DFT results

We ran r2SCAN on VRuRhGa (P4mm) and found that its interband ε2 (0.5 eV) is 67, its interband ε2 (0.75 eV) is 29, its interband ε2 (1 eV) is 19, its interband ε2 (1.25 eV) is 23, its interband ε2 (1.5 eV) is 25 and its interband ε2 (2 eV) is 27.
We ran r2SCAN on Ir$_{2}$ZnIn (P4/mmm) and found that its interband ε2 (0.5 eV) is 24, its interband ε2 (0.75 eV) is 20, its interband ε2 (1 eV) is 13, its interband ε2 (1.25 eV) is 13, its interband ε2 (1.5 eV) is 16 and its interband ε2 (2 eV) is 16.